Simulation summary

When the etch step F(g) → F (on the site's own Ge), with none of the surface's bonds parted (the first reaction of F• near the Ge-Ge back bond of (*Ge)2GeF2; once the site has reacted with 1 F2) on Si$_{0.5}$Ge$_{0.5}$(100)-(2×1) with one F per dimer atom (1.22 nm² cell) is calculated with r²SCAN+rVV10 (remark: its electronic state is in doubt; one random arrangement of the alloy), the zero-point contribution to the reaction energy, referenced to the separated reactants and taken to the product is 0.05 eV.
We ran r²SCAN+rVV10 on the etch step (*Si)SiHCl2 + H(g) → *Si• + SiH2Cl2(g) (H• breaking the last Si-Si back bond) on Si(111) with one H bonded to every outermost Si atom (1.15 nm² cell) and found that its zero-point vibrational energy correction to the overall reaction energy, separated reactants to separated products is 0.20 eV.
When the reaction O-H* + O-Mo(NtBu)2(NMe2)* → (O)2Mo(NtBu)2* + HNMe2 (later ligand exchange; following O-H* + Mo(NtBu)2(NMe2)2 → O-Mo(NtBu)2(NMe2)* + HNMe2; the grafted Mo is bonded to one O of the surface) on amorphous SiO2 with 4.1 OH per nm² (1.45 nm² cell) is calculated with r²SCAN+rVV10 (remark: may be largely strain; one patch of a glass that a learned potential made), the change in the reaction energy on including ZPE, with the products fully separated is -0.03 eV.